DFT results

According to HSE06+SOC, conduction electrons in Br$_{4}$Cs$_{2}$I$_{2}$Pd (I4/mmm, no. 139) has a Seebeck coefficient α for a doping density of 1e+18/cm³ at room temperature of -442 μV K⁻¹, a Seebeck coefficient α for a doping density of 1e+19/cm³ at room temperature of -250 μV K⁻¹, a Seebeck coefficient α for a doping density of 1e+20/cm³ at room temperature of -102 μV K⁻¹ and a Seebeck coefficient α for a doping density of 1e+21/cm³ at room temperature of -27 μV K⁻¹.